First-principles data

formula & case & functional & remark & net areal density of Ni atoms added per cycle at 400 °C [atoms/nm²] & net areal density of Si atoms added per cycle at 400 °C [atoms/nm²] \\
\hline
thermal ALD of NiSi on Ni/Si-terminated NiSi(111) from NiCp2, then SiH3Cl & doses: 10 Pa for 2 s then 100 Pa for 10 s, with 5 s purges & a mean-field microkinetic model on r2SCAN+rVV10//rev-vdW-DF2 (worse than guessing on published processes) & this model missed its lab check; the model has no sink for the precursor's carbon, so any that stays limits growth; no growth of NiSi, with solid SiC favoured; that may be false, as this functional puts deposition too far uphill & 0.00 & 0.00 \\
NiSi2-on-NiSi2(111) thermal ALD (Si-terminated starting surface, NiCl2 pulse then SiH3Cl pulse) & doses: 10 Pa for 2 s then 100 Pa for 10 s, with 5 s purges & a mean-field microkinetic model on optB88-vdW//rev-vdW-DF2 (worse than guessing on published processes) & this model missed its lab check; growth from the precursor alone may be false; some by-products' volatility is assumed; saturation is unsure, as dense layers rebuild the surface; unlimited, CVD-like growth from an endless supply of gas; the amount may depend on the film's assumed reach & 33 & 66 \\